Calculated properties

r2SCAN+rVV10 predicts that wurtzite GaN co-doped with Be (16.7% of cation sites) and Ti (16.7% of cation sites) (zero external stress, random alloy modelled by one Ga32Be8Ti8N48 SQS) has an effective coordination number of nitrogen of 3.9 and a mean bond length around N of 1.911 Å.

r2SCAN+rVV10 predicts that AlN, layered hexagonal, buckling suppressed by constraint, cation-site dopants Zn (16.7%) and Ti (16.7%) (zero external stress, random alloy modelled by one Al32Zn8Ti8N48 SQS) has an effective coordination number of nitrogen of 4.5 and a mean bond length around N of 1.969 Å.

r2SCAN+rVV10 predicts that zinc blende GaN with Ca on 4.17% of the cation sites and Ti on 4.17% of the cation sites (stress-free, one quasi-random Ga44Ca2Ti2N48 cell) has an effective coordination number of nitrogen of 3.9 and a mean bond length around N of 1.950 Å.

r2SCAN+rVV10 predicts that monoclinic (P21/c) ZrO2 with Nb on 6.25% of cation sites and N on 3.12% of anion sites (zero external stress, random alloy modelled by one Zr30Nb2O62N2 SQS) has an effective coordination number of nitrogen of 3.4 and a mean bond length around N of 2.113 Å.

r2SCAN+rVV10 gives wurtzite AlN co-doped with Ca (4.17% of cation sites) and Si (4.17% of cation sites) (zero external stress, random alloy modelled by one Al44Ca2Si2N48 SQS) an effective coordination number of nitrogen of 3.8 and a mean bond length around N of 1.887 Å.